Computed values

low-density amorphous InGaZnO4 (5.24 g/cm³), O atom (bonded to 1 In, 1 Ga and 2 Zn at 1.94 to 2.22 Å), pristine, quenched model 1 / LAK on r²SCAN geometries (remark: such values missed their lab check; a learned potential made the glass; the sign means little, as η is near 1) / NQCC C_Q for ¹⁷O 2.52 MHz
gas-phase silylation Ir(acac)(CO)2 + Si2H6 → Ir(SiH3)(CO)2 + SiH3OC(CH3)(CHC(CH3)(O)), acac: acetylacetonate / ωB97M-V//ωB97X-D3(BJ) (remark: not checked against measurements) / ΔH_rxn at 298 K 84.8 kJ/mol / Gibbs free energy change for the reaction at 100 °C and 1 bar 69.2 kJ/mol / Gibbs free energy change for the reaction at 200 °C and 1 bar 65.4 kJ/mol / Gibbs free energy change for the reaction at 300 °C and 1 bar 61.7 kJ/mol / Gibbs free energy change for the reaction at 400 °C and 1 bar 58.1 kJ/mol
polar o-phase (Pca21) Hf0.5Zr0.5O2 (101) film with 4 layers of metal ions and vacuum on both sides, c as the polar axis, Hf and Zr alternating plane by plane, 37 Å² slab cell with 1 × (F replacing O on its negative face plus F⁻ added on its positive face) / HSE06 on r²SCAN+rVV10 geometries (remark: not checked against measurements; the k-mesh can miss a band edge) / ionization potential of the positively poled surface 7.73 eV / IE of the P⁻ face 8.69 eV / electron affinity of the positive polar surface 2.37 eV / EA of the negatively polarized surface 3.33 eV / calculated electronic band gap (counting any surface states) 5.36 eV
bare ruthenium(0001), reaction Hf(NO3)4 → HfN4O12* (with its ring open) at a full inhibitor layer of acetic acid (bound by AcOH → C2H3O2* + ½ H2; 7.6 per nm²), less one molecule per cell,, A = 1.57 nm², P = 10 Pa / transition-state theory on r²SCAN+rVV10 (remark: not checked against measurements; from a constrained structure, not a true saddle; the top may be a constrained point on the way into the layer; with estimated vibrations) / log kb (base 10, backward reaction, s⁻¹) at 250 °C -6.1 / log10 of the fraction of impinging molecules that react at 250 °C -1.7
gaseous Sn(NMe2)2, name: bis(dimethylamido)tin / ωB97M-V//ωB97X-D3(BJ) / Sn 5p weight in the excess-electron MO of the relaxed anion 87 % / N 2p weight in the excess-electron MO of the relaxed anion 7 % / rms radius of the anion orbital holding the extra electron after geometry relaxation 2.4 Å
Al-substituting Cu at the [001] symmetric tilt Σ5 (310) grain boundary in CsCl-type RuAl, on the Al site under the strongest compression, 1 solute/0.84 nm² / r2SCAN meta-GGA (remark: not checked against measurements) / solute segregation energy, referenced to a substitutional site in bulk RuAl (negative values favour segregation) -0.04 eV
SiHI(a) → SiI(a) + H(a) on the Si-terminated (10-12) face of TaSi2 / r²SCAN+rVV10//rev-vdW-DF2 (remark: not checked against measurements) / reaction energy relative to isolated adsorbed species, without coadsorbate interactions -0.36 eV
a-InGaZnO (In:Ga:Zn = 1:3:6), Zn atom (neighbours O at 2.03, 2.04, 2.04 and 2.27 Å; nearest metal Zn at 2.89 Å; 2.03 Å from the defect) at an O vacancy (charge +1; the missing O was bonded to 1 Ga and 3 Zn; nearest metals Zn at 1.7 Å, Zn at 2.0 Å, Zn at 2.6 Å, Ga at 2.7 Å and Ga at 3.4 Å) / r2SCAN meta-GGA (remark: not checked against measurements; a learned potential made the glass; the isotropic part lacks core polarization; this form is never the stable one in HSE06) / isotropic part of the ⁶⁷Zn hyperfine interaction 122 MHz / smallest-magnitude principal value of the ⁶⁷Zn hyperfine tensor 116 MHz / ⁶⁷Zn hyperfine tensor eigenvalue of second-largest magnitude 119 MHz / ⁶⁷Zn hyperfine coupling Azz (largest-magnitude principal value) 132 MHz
N2 adsorbed on Mo(110), with half a layer of O in threefold hollows (2×1), coverage 0.89 per nm², intact / RPBE (remark: not checked against measurements) / adsorption energy (negative if bound) 0.12 eV
non-crystalline Si3N4 with 4.3 surface NH2 and 4.3 surface NH per square nanometer, reaction CF3COOH → O2CCF3* + H* (opening one of the surface's Si-N bonds), 1.16 nm² supercell / HSE06-D3(BJ)//r²SCAN+rVV10 (remark: not checked against measurements; its edge-sharing tetrahedra may be unusually reactive; one patch of a glass that a learned potential made; the slab has a lower form) / energy change of reaction from isolated reactants to adsorbed products -1.38 eV
[Ag(C2H4NO2)(H2O)3](aq), distorted seesaw, singlet, ligand bound by 1 amine N; ligand, in any protonation state: glycinate / B3LYP-D4/C-PCM with no outer waters / largest harmonic vibrational wave number ν̃ 3824 cm-1
aqueous conversion of [Y(OH)4(H2O)2]⁻ (distorted octahedral, singlet) to [Y(OH)4]⁻ (tetrahedral, singlet), water gained or lost referenced to the liquid / PBE0-D3(BJ)/SMD//B3LYP-D4 with no outer waters (remark: not checked against measurements) / standard free energy change ΔG° at 25 °C -11.8 kJ/mol
wurtzite GaN co-doped with Mg (8.33% of cation sites) and Hf (8.33% of cation sites), fully relaxed Ga40Mg4Hf4N48 supercell, one special quasi-random structure / r²SCAN+rVV10 (remark: not checked against measurements) / piezoelectric coupling coefficient kt^2 4.4 %
Ta⁺ + O + 2e⁻ channel of gas-phase TaO electron ionization / B2GP-PLYP-D3(BJ)//ωB97X-D3(BJ) (remark: not checked against measurements; an atom's spin-orbit lowering may be too small) / thermodynamic threshold (T = 0 K) 15.67 eV
trimethylaluminum (TMA) on H-terminated Si(111) (one H per top-layer Si atom), undissociated, 0.87 molecules/nm² / RPBE-D3//r²SCAN+rVV10 (remark: not checked against measurements) / E_ads (vs. ½ Al2Me6) 0.00 eV
a-InGaZnO (In:Ga:Zn = 5:1:6), In atom (bonded to 5 O; 3.98 Å from the defect) (the lower in shift of 2 such) at an O vacancy holding two H (charge 0; as two H on metals; the missing O was bonded to 3 In; nearest metals In at 2.0 Å, In at 2.4 Å, In at 2.5 Å, In at 2.6 Å and In at 3.1 Å) / r2SCAN meta-GGA (remark: not checked against measurements; a learned potential made the glass; includes a lasting rearrangement of the glass; with the core hole its sign may differ) / In 1s binding energy shift without final-state effects, relative to the In average in the defect-free film -0.03 eV / In 1s binding energy shift in the initial-state approximation, relative to the same atom without the defect -0.07 eV
H diffusion along the Σ9 (221)[1-10] symmetric tilt grain boundary in fcc Rh / RPBE (remark: the same calculation in r2SCAN missed its lab check) / activation energy for migration of interstitial H along [1-10] 0.09 eV / activation energy for migration of interstitial H along [11-4] 0.50 eV
the gas-phase ion-pair formation e⁻ + NbO2F → NbOF⁺ + O⁻ + e⁻ / r²SCAN-D4//ωB97X-D3(BJ) (remark: not checked against measurements) / thermodynamic threshold (T = 0 K) 13.46 eV
OH adsorbed on Ir(111) precovered with 7.8 O per nm², 1.03 nm² cell / rev-vdW-DF2 / Bader net charge Q_ads -0.36 e / adsorption-induced work function change 0.06 eV / wavenumber of the stiffest harmonic adsorbate mode 3588 cm-1
pristine (001) facet of C54-type TiSi2, Cl atom (bonded to Si; one of 2 alike) of intact adsorbed SiH2Cl2, 0.64 nm⁻² coverage / r²SCAN+rVV10 (remark: the thin slab distorts; the surface is metastable, as it has a lower form; at best metastable, as a reacted form is lower) / Cl–Si bond length 2.11 Å / perpendicular height above the outermost heavy atom of the adsorbate-free substrate 3.3 Å
GeCl4 adsorbed on bare W(110), coverage 0.88 per nm², reacted: split into GeCl (on W) and 3 × Cl (on W), 3 Ge-Cl bonds opened / rev-vdW-DF2 / shortest bond length between an Ge atom of the adsorbate and an W atom of the surface 2.50 Å
organosilicate glass (SiCOH) with CH3/Si = 2/3 (Si27C18O45H54 model), reaction Si-O + HBr → Si-Br + H-O of one molecule with one Si-O bond, local geometry of one 1.64 Å bond selected for low product-state energy: target Si linked to 3 O and 1 C, outgoing O to 2 Si with a bridging angle of 134° / r²SCAN on r²SCAN+rVV10 geometries (remark: not checked against measurements; the glass is a bond-switching model) / insertion energy of the intact molecule from the gas phase to a site beside the bond in the empty glass 0.08 eV
N2OSi2 (space group Cmc21), nitrogen vacancy, energetically preferred configuration in each charge state / r2SCAN meta-GGA (remark: the same atoms are lower as another defect; not checked against measurements) / ε(+/0) − Ev 2.33 eV / pressure coefficient of the (+1/0) transition level relative to the valence band maximum 30 meV/GPa / ∂(E_CBM − ε(+1/0))/∂P 37 meV/GPa
α-quartz SiO2 (space group P3221), B on Si's site next to interstitial Li, charge 0, atom: Li with 4 O at 1.87 to 2.05 Å and 1 B at 2.42 Å, part of the defect / r2SCAN meta-GGA / Li Bader charge q (ground state) 0.86 e
a-GaZnO (Ga:Zn = 2:1), O atom (bonded to 3 Zn; 3.16 Å from the defect) at interstitial H (charge -1; as H on metal; nearest metals Zn at 1.6 Å, Zn at 1.7 Å, Zn at 2.4 Å, Zn at 2.8 Å and Ga at 3.5 Å) / r2SCAN meta-GGA (remark: not checked against measurements; a learned potential made the glass; usually not the lowest form at this charge; includes a lasting rearrangement of the glass; without the cell's charged background, about 0.2 eV higher per unit of positive charge; with the core hole its sign may differ) / O 1s binding energy shift without final-state effects, relative to the O average in the defect-free film -1.04 eV / O 1s binding energy shift in the initial-state approximation, relative to the same atom without the defect 0.20 eV
the product complex of the gas-phase ligand exchange GaF3 + AlCl3 → GaClF2 + AlCl2F, singlet / r²SCAN-D4//ωB97X-D3(BJ) (remark: not checked against measurements) / H − H(separated reactants) at 298 K -245.1 kJ/mol
AlHf (space group Cmcm), 0.2 at% Hf above stoichiometry / PBEsol + dilute-defect thermodynamics (remark: the same calculation in r2SCAN missed its lab check on diffusion in compounds; a lower path may exist) / Q_eff ∥ a (300 °C, Al antisite-vacancy pair, formation + migration) 7.31 eV / effective Ea of diffusion by the divacancy mechanism at 300 °C, a direction, sum of formation and migration energies 5.26 eV
Au (space group Fm-3m), free-standing 0.77 nm diameter [111] nanowire, 19 atoms per repeat / r2SCAN meta-GGA (remark: partly reconstructed from the ideal cut) / density of states at the Fermi level 0.334 states/(eV atom)
the gas-phase reaction NbCl5 + HF → NbFCl4 + HCl / PBE0-D3(BJ) (remark: not checked against measurements; the barrier from the reactants' complex may be much higher) / HTS − ΣH(separated reactants) at 298 K, one step 2.9 kJ/mol / ΔS_act at 298 K, 1 bar (one step, reactants at infinite separation) -137 J/(mol K)
aqueous [Ta(C2O4)(OH)3(H2O)], distorted octahedral, singlet, ligand bound by 2 carboxyl O; ligand, in any protonation state: oxalate / ωB97M-V/SMD//B3LYP-D4 with no outer waters / smallest Ta–O_carboxyl WBI 0.52 / largest Wiberg bond index between Ta and a carboxyl O of the ligand 0.54 / lowest Ta–OH Wiberg bond index 1.00 / largest Ta–hydroxide Wiberg bond order 1.02 / Wiberg index of the tantalum–water bond 0.29
bare copper(111), inhibitor layer of butylamine (bound by BuNH2 → C4H10N* + ½ H2), 1.48 nm² supercell / r²SCAN+rVV10 (remark: this method missed its lab check on layers' densities and losses) / ΔE_rxn per added molecule, 4 → 4.7 nm⁻² -0.16 eV / ΔE_rxn per added molecule, 4.7 → 5.4 nm⁻² -0.09 eV
LuNi2Si2 (space group I4/mmm) / r²SCAN + Boltzmann transport (remark: this method missed its lab check) / electrical resistivity due to phonon scattering at 295 K, current along a 20.6 μΩ-cm / electron-phonon resistivity at 295 K along [001] 11.4 μΩ-cm / direction-averaged phonon-limited resistivity at 295 K 16.2 μΩ-cm